Within transition-state theory on rev-vdW-DF2 with r2SCAN+rVV10's prefactor, a single phosphorus adatom on a bare ZrN(100) surface (remark: the same calculation in r2SCAN+rVV10 missed its lab check on barriers; the program warned about an electronic state) is found to have a k_hop per path along the easiest direction (T = 25 °C) of 4.8e-11 s⁻¹, a k_hop per path along the easiest direction (T = 100 °C) of 2.2e-06 s⁻¹, a k_hop per path along the easiest direction (T = 250 °C) of 0.46 s⁻¹ and a k_hop per path along the easiest direction (T = 400 °C) of 410 s⁻¹.
Within r2SCAN, an O atom (bonded to 3 Ga; 3.41 Å from the defect) at interstitial H (charge +1; as a hydroxyl; nearest metals Ga at 2.4 Å, Ga at 2.5 Å, Ga at 2.5 Å, Ga at 2.6 Å and Ga at 3.0 Å) in amorphous Ga2O3 (remark: not checked against measurements; a learned potential made the glass; without the cell's charged background, about 0.2 eV higher per unit of positive charge; with the core hole its sign may differ) is found to have an initial-state chemical shift of the O 1s binding energy from its mean in the defect-free film of 0.02 eV and an initial-state O 1s core-level binding energy shift relative to the same atom in the defect-free structure of -0.01 eV.
Within optB88-vdW//rev-vdW-DF2, the step RuCl₄* + H* → RuCl₃* + HCl* on Ru(0001) with a preadsorbed H coverage of 11.8 nm⁻² (surface cell area 1.02 nm²) (remark: the same calculation in rev-vdW-DF2 missed its lab check on clean surfaces' barriers; the barrier may be too high, as the path starts above the reactants' lowest state; the barrier may be too low, as DFT didn't follow the whole path; DFT didn't follow the whole path) is found to have an activation barrier with respect to the separately adsorbed reactants of 2.32 eV.
interstitial H in amorphous In-Ga-Zn-O with an In:Ga:Zn atomic ratio of 1:1:2 (162-atom cell, configuration 4) was studied in HSE06 + transition-state theory with r2SCAN prefactors (remark: a learned potential made the glass; the activation energy is too high, to judge by measurements), where its common logarithm of the pre-exponential diffusion constant D₀ in cm² s⁻¹, charge state +1, 100 to 400 °C equals -1.6.